{"formula": "AgCu16La15O48", "sg": "Cm", "xc": "r2SCAN+U", "shear modulus of elasticity [GPa]": 74, "Young's modulus [GPa]": 191}